First-principles data

| formula | case | theory | remark | coverage-induced change in adsorption energy from the clean surface (positive if weaker) [eV] |
|---|---|---|---|---|
| NO/Ru(0001) precovered with dmbd at a density of 1.3 nm⁻² | 1.59 nm² cell, dmbd: 2,3-dimethylbutadiene | rev-vdW-DF2 | this method missed its lab check on clean surfaces; the clean surface's cell may differ in width | -0.13 |
| SiHCl3 on Ni/Si-terminated NiSi(111) at an EtCp precoverage of 1.9 per nm² | simulation cell of 1.54 nm² in the surface plane | RPBE//rev-vdW-DF2 | the same calculation in rev-vdW-DF2 missed its lab check on clean surfaces; the clean surface's cell may differ in width | 0.11 |
| HCOOH* on Rh(211) with C5H5 preadsorbed at 1.7 nm⁻² | simulation cell of 1.78 nm² in the surface plane | RPBE//rev-vdW-DF2 | the same calculation in rev-vdW-DF2 missed its lab check on clean surfaces; the search may have missed a lower arrangement of the layer; the clean surface's cell may differ in width | 0.21 |
| atomic H adsorbed on Si-terminated CoSi2(111) precovered with 1.3 iPr-amd per nm² | 1.49 nm² cell, iPr-amd: N,N'-diisopropylacetamidinate | rev-vdW-DF2 | this method missed its lab check on clean surfaces; the clean surface's cell may differ in width | 0.00 |